Calculated properties

When PH2(tBu) adsorbed on α-cristobalite SiO2(101) with 4.9 single silanols per nm² (adsorbed as the whole molecule, 0.61 per square nanometre) is calculated with r²SCAN+rVV10, the shortest nonbonded distance from adsorbate P to surface H is 2.23 Å and the largest change in P-C bond length on adsorption is -0.016 Å. When PH<sub>3</sub> at the CH<sub>3</sub>-terminated Si(111) surface, one CH<sub>3</sub> per topmost Si (adsorbed as the whole molecule, 0.87 per square nanometre) is calculated with r²SCAN+rVV10, the shortest nonbonded distance from adsorbate P to surface H is 2.94 Å and the largest change in P-H bond length on adsorption is 0.001 Å.